Compound, Symmetry, Case, Theory, Result
SnCdSeTe, R3m, "2D sheet, 2-layer-thick film", vdW-DF-C09, DOS within ~0.2 eV of E_F 0.136 states/eV per atom
Heusler InPd2Er, -, -, HSE06 hybrid DFT, DOS within ~0.2 eV of E_F 0.400 states/eV per atom; near-E_F spin polarization -0.83 %; largest atomic spin magnetic moment 3.035 μB